Simulation summary

compound, space group, case, theory, result
ordered CsK0.5Rb0.5PtC2, Cm, (010) in-plane biaxial strain of -2%, r²SCAN, "energy relative to the unstrained cell 11.97 meV/atom; mean in-plane stress, positive in tension -3.634 GPa"
intermetallic CoNiAgIr, Pmm2, -, PET-OMat-S (machine-learned potential), bulk modulus 156 GPa